First-principles data

* gaseous Mg(SH), name: (sulfanyl)magnesium: binary-encounter-Bethe (BEB) theory on G0W0 levels//ωB97X-D3(BJ) (remark: not checked against measurements) total ionization cross section at an incident electron energy of 50 eV 8.49 Å², total ionization cross section at an incident electron energy of 70 eV 8.11 Å², total ionization cross section at an incident electron energy of 100 eV 7.24 Å², total ionization cross section at an incident electron energy of 200 eV 5.10 Å², total ionization cross section at an incident electron energy of 500 eV 2.74 Å², total ionization cross section at an incident electron energy of 1000 eV 1.60 Å²
* gaseous Co(CO)(NO), name: carbonyl(nitrosyl)cobalt: binary-encounter-Bethe (BEB) theory on G0W0 levels//ωB97X-D3(BJ) (remark: not checked against measurements; spin-contaminated) total ionization cross section at an incident electron energy of 50 eV 9.15 Å², total ionization cross section at an incident electron energy of 70 eV 10.2 Å², total ionization cross section at an incident electron energy of 100 eV 10.6 Å², total ionization cross section at an incident electron energy of 200 eV 9.51 Å², total ionization cross section at an incident electron energy of 500 eV 6.29 Å², total ionization cross section at an incident electron energy of 1000 eV 4.03 Å²
* gaseous Zr(MeCp), name: (methylcyclopentadienyl)zirconium: binary-encounter-Bethe (BEB) theory on G0W0 levels//ωB97X-D3(BJ) (remark: not checked against measurements; a ground state's spin is unsure) total ionization cross section at an incident electron energy of 50 eV 23.2 Å², total ionization cross section at an incident electron energy of 70 eV 23.4 Å², total ionization cross section at an incident electron energy of 100 eV 22.0 Å², total ionization cross section at an incident electron energy of 200 eV 16.7 Å², total ionization cross section at an incident electron energy of 500 eV 9.56 Å², total ionization cross section at an incident electron energy of 1000 eV 5.73 Å²
* gaseous ReH4, name: rhenium tetrahydride: binary-encounter-Bethe (BEB) theory on G0W0 levels//ωB97X-D3(BJ) (remark: not checked against measurements) total ionization cross section at an incident electron energy of 50 eV 8.53 Å², total ionization cross section at an incident electron energy of 70 eV 8.63 Å², total ionization cross section at an incident electron energy of 100 eV 8.15 Å², total ionization cross section at an incident electron energy of 200 eV 6.26 Å², total ionization cross section at an incident electron energy of 500 eV 3.60 Å², total ionization cross section at an incident electron energy of 1000 eV 2.16 Å²
* gaseous MoCl(NMe2), name: chloro(dimethylamido)molybdenum: binary-encounter-Bethe (BEB) theory on G0W0 levels//ωB97X-D3(BJ) (remark: not checked against measurements) total ionization cross section at an incident electron energy of 50 eV 17.7 Å², total ionization cross section at an incident electron energy of 70 eV 18.4 Å², total ionization cross section at an incident electron energy of 100 eV 17.7 Å², total ionization cross section at an incident electron energy of 200 eV 13.8 Å², total ionization cross section at an incident electron energy of 500 eV 8.03 Å², total ionization cross section at an incident electron energy of 1000 eV 4.85 Å²
* gaseous IrCp(NH3), name: ammine(cyclopentadienyl)iridium: binary-encounter-Bethe (BEB) theory on G0W0 levels//ωB97X-D3(BJ) (remark: not checked against measurements) total ionization cross section at an incident electron energy of 50 eV 26.5 Å², total ionization cross section at an incident electron energy of 70 eV 27.1 Å², total ionization cross section at an incident electron energy of 100 eV 25.8 Å², total ionization cross section at an incident electron energy of 200 eV 20.0 Å², total ionization cross section at an incident electron energy of 500 eV 11.6 Å², total ionization cross section at an incident electron energy of 1000 eV 6.96 Å²
* gaseous InMe(OH2), name: aqua(methyl)indium: binary-encounter-Bethe (BEB) theory on G0W0 levels//ωB97X-D3(BJ) (remark: not checked against measurements) total ionization cross section at an incident electron energy of 50 eV 10.7 Å², total ionization cross section at an incident electron energy of 70 eV 11.2 Å², total ionization cross section at an incident electron energy of 100 eV 10.8 Å², total ionization cross section at an incident electron energy of 200 eV 8.77 Å², total ionization cross section at an incident electron energy of 500 eV 5.32 Å², total ionization cross section at an incident electron energy of 1000 eV 3.28 Å²
* gaseous Ti(NEt2)2, name: bis(diethylamido)titanium: binary-encounter-Bethe (BEB) theory on G0W0 levels//ωB97X-D3(BJ) (remark: not checked against measurements) total ionization cross section at an incident electron energy of 50 eV 33.2 Å², total ionization cross section at an incident electron energy of 70 eV 34.8 Å², total ionization cross section at an incident electron energy of 100 eV 33.6 Å², total ionization cross section at an incident electron energy of 200 eV 26.5 Å², total ionization cross section at an incident electron energy of 500 eV 15.5 Å², total ionization cross section at an incident electron energy of 1000 eV 9.38 Å²